Computed values

| Compound | Case | Method | Remark | Result |
|---|---|---|---|---|
| OH-terminated m-ZrO2(-111) (4.5 bridging OH nm⁻²) | F atom (bonded to C, and to Zr of the surface) of intact adsorbed CHF3, coverage 0.75 per nm² | r²SCAN+rVV10 | - | interatomic distance between bonded F and C atoms 1.37 Å; adsorbate–substrate bond distance d(F–Zr) 2.58 Å; height relative to the topmost heavy atom of the surface before adsorption 0.9 Å |
| 4H-SiC | F–Mg defect pair (F_i–Mg_Si), 4H polytype, charge +1, C1 but nearly Cs symmetry | HSE06 at r²SCAN's lattice | the ground state's spin is unsure | d(F–C) at the defect 1.444 Å; d(Mg–F) at the defect 1.782 Å |